Computed values

In2STe2, two-dimensional crystal by PBE+D3(BJ) => density of states N(E) averaged over approximately E_F ± 0.2 eV 0.298 states/eV per atom
Sr2HfTiO6 (Amm2, No. 38), -2% biaxial strain in the (001) plane by DFT (PBE) => strain energy 11.06 meV per atom, mean in-plane stress σ_∥ (positive = tensile) -6.546 GPa